First-principles data

* Cu1 Hf1 Ti1, (110) surface slab, approximately 11 Å thick, with Pd on the outermost Cu sites: DFT-r2SCAN net magnetic moment μ 0.24 μ_B/atom
* Cu4 Gd1 Yb1 (I-4m2): DFT-PBEsol (remark: 4f moments left out) net magnetic moment μ 1.19 μ_B/atom
* Al3 Mn1 Si2 Y3 (P-62m), (10-10) surface plane, 17.7 Å thin film: DFT-HSE06 (remark: not the ground state) net magnetic moment μ 0.36 μ_B/atom
* IrCo4 (I4/mmm), (001) surface, 8.5 Å film: DFT-r2SCAN net magnetic moment μ 1.64 μ_B/atom
* Co3 Fe2, (0001) surface slab, parent-cubic {111} orientation, with a thickness of about 8 Å: N12 net magnetic moment μ 2.03 μ_B/atom
* Cl6 Cr1 Na1 Tl2 (P-3m1), (10-10) surface plane, 11.9 Å thin film: DFT-HSE06 net magnetic moment μ 0.30 μ_B/atom
* Co3 Pt1 Rh1, (11-20) surface slab, approximately 8 Å thick, with Ir on the outermost Rh sites: DFT-r2SCAN net magnetic moment μ 1.41 μ_B/atom
* Co1 Fe1 Ni6 (Fm-3m): DFT-PBEsol net magnetic moment μ 1.02 μ_B/atom
* C14 HfFe2, (10-10) surface plane, 8.4 Å thin film: r2SCAN+rVV10 net magnetic moment μ 1.38 μ_B/atom
* Ce1 Cl1 Te1 (P4/nmm), (100) surface plane, 4.4 Å thin film: PBEsol+D3(BJ) net magnetic moment μ 0.33 μ_B/atom
* Ir2 Mn1 Ni6 (P-1): DFT-HSE06 (remark: not the ground state) net magnetic moment μ 1.08 μ_B/atom
* MnCoPdAu6 (Cm): DFT-PBEsol net magnetic moment μ 0.68 μ_B/atom
* Co2 Mo1 Ti3, (101) surface slab, ~9 Å slab cut parallel to {310} of the cubic parent structure, with Ir occupying the outermost Co sites: DFT (LDA) net magnetic moment μ 0.00 μ_B/atom
* Rh4Co (C2/m), (001) surface, 5.6 Å film: DFT (LDA) net magnetic moment μ 0.46 μ_B/atom
* Co1 Ga1 Mo1 (I4mm): DFT-HSE06 net magnetic moment μ 0.50 μ_B/atom
* Co4 Fe3 Ge2 (P-3m1), (0001) surface plane, 14.8 Å thin film: DFT-PBEsol net magnetic moment μ 1.47 μ_B/atom
* Cs2KMoBr6 (Fm-3m): revTPSS net magnetic moment μ 0.30 μ_B/atom
* Au1 Pd5 V2 (I4/mmm): DFT-HSE06 (remark: not the ground state) net magnetic moment μ 0.48 μ_B/atom
* Cl6 In1 K1 Ti1 Tl1 (R3): DFT-r2SCAN net magnetic moment μ 0.10 μ_B/atom
* Cu2 Ni1 Pt1 (P4mm): r2SCAN-L (remark: doubtful) net magnetic moment μ 0.11 μ_B/atom
* ruthenium triiodide (RuI3) (P-31m): rVV10 net magnetic moment μ 0.20 μ_B/atom
* Co2Pd2Ni (I4mm), (110) surface, 5.5 Å film: DFT-PBEsol net magnetic moment μ 1.02 μ_B/atom
* melilite-type Ba2CuGe2O7: r2SCAN+rVV10 net magnetic moment μ 0.08 μ_B/atom
* F6 Li1 Rb1 Ru1 (P312), (11-20) surface plane, 7.9 Å thin film: DFT-r2SCAN net magnetic moment μ 0.37 μ_B/atom
* MgSc2Fe (P4/mmm), (110) surface, 4.4 Å film: DFT (LDA) net magnetic moment μ 0.34 μ_B/atom
* Co1 Fe1 Zn1, (110) surface slab, approximately 10 Å thick, with Ni on the outermost Co sites: DFT-PBEsol net magnetic moment μ 1.18 μ_B/atom
* Al3 Cu1 Ru2, (010) surface slab, ~12 Å slab cut parallel to {110} of the cubic parent structure, with Co occupying the outermost Ru sites: rMS-RPBEl net magnetic moment μ 0.19 μ_B/atom
* Mn1 Se4 Sn1 (C2/m), 2D slab, thickness 1 layer: DFT (LDA) net magnetic moment μ 0.46 μ_B/atom
* Co2 Se3 Ti1 (P21/m), 2D slab, number of layers: 2: DFT-HSE06 net magnetic moment μ 0.67 μ_B/atom
* Co3 Cu2 Ni1 (P-6m2), (11-20) surface plane, 4.9 Å thin film: HISS net magnetic moment μ 1.11 μ_B/atom
* Mn1 Se4 Ti1 (C2/m), 2D slab, thickness 1 layer: vdW-DF net magnetic moment μ 0.49 μ_B/atom
* Co1 Pt2 (I41/amd): DFT-HSE06 net magnetic moment μ 0.91 μ_B/atom